{"compound": "monoclinic C2H10ClN2O2P", "space_group": "#4", "method": "r2SCAN+rVV10", "energy spacing of the two uppermost valence bands [eV]": 0.09}
{"compound": "tetragonal BaAu2Br8", "space_group": "#97", "method": "r2SCAN+rVV10", "energy spacing of the two uppermost valence bands [eV]": 0.00}
{"compound": "triclinic C5H10N7NaO2", "space_group": "#2", "method": "r2SCAN+rVV10", "energy spacing of the two uppermost valence bands [eV]": 0.01}
{"compound": "monoclinic RbHBrF", "space_group": "#8", "method": "r2SCAN+rVV10", "energy spacing of the two uppermost valence bands [eV]": 0.04}
{"compound": "monoclinic dipotassium imidodisulfonate (K2NHS2O6)", "space_group": "#15", "method": "DFT-r2SCAN", "energy spacing of the two uppermost valence bands [eV]": 0.00}
{"compound": "TlCuThTe3", "space_group": "Cmcm", "method": "r2SCAN+rVV10", "energy spacing of the two uppermost valence bands [eV]": 0.00}
{"compound": "layered lithium cobalt dioxide", "space_group": "#166", "method": "r2SCAN+U", "energy spacing of the two uppermost valence bands [eV]": 0.43}
{"compound": "La3AlSe6", "space_group": "Cmc21", "method": "r2SCAN+rVV10", "energy spacing of the two uppermost valence bands [eV]": 0.05}
{"compound": "monoclinic C12H8Ca2O6", "space_group": "#14", "method": "r2SCAN+rVV10", "energy spacing of the two uppermost valence bands [eV]": 0.00}
{"compound": "triclinic C20H14N4O4", "space_group": "#2", "method": "r2SCAN+rVV10", "energy spacing of the two uppermost valence bands [eV]": 0.95}
{"compound": "trigonal K2BaO2", "space_group": "#164", "method": "r2SCAN+rVV10", "energy spacing of the two uppermost valence bands [eV]": 0.01}
{"compound": "KSbF4", "space_group": "Pmmn", "method": "DFT-r2SCAN", "energy spacing of the two uppermost valence bands [eV]": 0.00}
{"compound": "orthorhombic Sr2PdF6", "space_group": "#64", "method": "DFT-r2SCAN", "energy spacing of the two uppermost valence bands [eV]": 0.00}
{"compound": "triclinic C8H16LiNO", "space_group": "#2", "method": "r2SCAN+rVV10", "energy spacing of the two uppermost valence bands [eV]": 0.44}
{"compound": "tetragonal K2NaOI", "space_group": "#123", "method": "r2SCAN+rVV10", "energy spacing of the two uppermost valence bands [eV]": 0.00}
{"compound": "monoclinic Hg2C2S3I4", "space_group": "#14", "method": "r2SCAN+rVV10", "energy spacing of the two uppermost valence bands [eV]": 0.00}
{"compound": "rhombohedral Y4Ti3SnO14", "space_group": "#166", "method": "DFT-r2SCAN", "energy spacing of the two uppermost valence bands [eV]": 0.00}
{"compound": "monoclinic KTlZnBr4", "space_group": "#11", "method": "r2SCAN+rVV10", "energy spacing of the two uppermost valence bands [eV]": 0.00}
{"compound": "triclinic Sr2(HF2)(PF6)F2", "space_group": "#2", "method": "DFT-r2SCAN", "energy spacing of the two uppermost valence bands [eV]": 0.02}
{"compound": "orthorhombic Ca3VN3", "space_group": "#63", "method": "DFT-r2SCAN", "energy spacing of the two uppermost valence bands [eV]": 0.00}
{"compound": "monoclinic Sr2SnSe3", "space_group": "#15", "method": "r2SCAN+rVV10", "energy spacing of the two uppermost valence bands [eV]": 0.00}
{"compound": "TlHgZrF7", "space_group": "Cmcm", "method": "DFT-r2SCAN", "energy spacing of the two uppermost valence bands [eV]": 0.00}
{"compound": "monoclinic LiAgBi2S4", "space_group": "#10", "method": "DFT-r2SCAN", "energy spacing of the two uppermost valence bands [eV]": 0.64}
{"compound": "trigonal ordered W0.25Mo0.75TeSe", "space_group": "#156", "method": "r2SCAN+rVV10", "energy spacing of the two uppermost valence bands [eV]": 0.11}
{"compound": "rhombohedral CaLaPS", "space_group": "#160", "method": "r2SCAN+rVV10", "energy spacing of the two uppermost valence bands [eV]": 0.00}
{"compound": "monoclinic Fr2Pb3O6", "space_group": "#12", "method": "DFT-r2SCAN", "energy spacing of the two uppermost valence bands [eV]": 1.07}
{"compound": "triclinic C9H9NO5S", "space_group": "#2", "method": "r2SCAN+rVV10", "energy spacing of the two uppermost valence bands [eV]": 0.05}
{"compound": "RbKSnSe3", "space_group": "P-1", "method": "r2SCAN+rVV10", "energy spacing of the two uppermost valence bands [eV]": 0.03}
{"compound": "monoclinic ordered Hf0.5Zr0.5IrSb", "space_group": "#6", "method": "DFT-r2SCAN", "energy spacing of the two uppermost valence bands [eV]": 0.00}
{"compound": "PtI2Cl2", "space_group": "Cmmm", "method": "r2SCAN+rVV10", "energy spacing of the two uppermost valence bands [eV]": 0.64}
{"compound": "monoclinic C10H11ClO3", "space_group": "#9", "method": "r2SCAN+rVV10", "energy spacing of the two uppermost valence bands [eV]": 0.00}
{"compound": "monoclinic NbOICl2", "space_group": "#5", "method": "r2SCAN+rVV10", "energy spacing of the two uppermost valence bands [eV]": 0.01}